Calculated properties

Formula & Symmetry & Functional & Largest ω_LO among the polar modes [cm^-1] \\
\hline
MgRhF6 & R-3 & PBEsol+U & 670 \\
monoclinic Ag2HgGeTe2S2 & #5 & r2SCAN and r2SCAN+rVV10 & 382 \\
Zr3N4 & Pnma & r²SCAN & 760 \\
double perovskite LiNd2OsO6 & - & r2SCAN and HSE06 & 693 \\
monoclinic cesium persulfate & #14 & r²SCAN & 1324 \\
Ag3TaTe4 & P-43m & r2SCAN and r2SCAN+rVV10 & 201 \\
Ba3Cr2S6 & R-3c & r2SCAN and PBEsol+U & 329 \\
monoclinic SrCo(PO4)2 & #12 & r2SCAN+U and HSE06 & 1163 \\